CuPt-ordered InGaSb2 (R3m), (11-20) surface, 11.4 Å film by PW91 → electron affinity (EA) 4.13 eV
TiTaO4 (I41md), (110) surface, 9.5 Å film by DFT-PBEsol → electron affinity (EA) 4.47 eV
Sn2S3Se, neutral missing selenium atom (v_Se) in a sheet, 36-atom supercell by DFT-r2SCAN → electron affinity (EA) 5.12 eV
(0 1 0) monoclinic TiSiN2O surface (Cc), 11.6 Å thick layer by DFT-HSE06 → electron affinity (EA) 2.88 eV
(1 0 0) orthorhombic WTiO5 surface (Pmn21), 7.6 Å thick layer by DFT (LDA) → electron affinity (EA) 5.08 eV
gallium nitride (GaN), (10-10)-oriented slab, approx. thickness 11 Å, Sc instead of the outermost Ga by vdW-DF-cx → electron affinity (EA) 1.66 eV
titanium dioxide(B) (C2/m), (0 0 1) surface, 6.3 Å thick layer by LAK → electron affinity (EA) 4.21 eV; vs experimental value: TiO2 (phase not stated): electron affinity = 4.1 eV (from conduction band minimum versus vacuum)
orthorhombic rubidium trisulfide (Rb2S3) (Cmc21), (1 0 0) surface, 14.7 Å thick layer by DFT-PBEsol → electron affinity (EA) 3.19 eV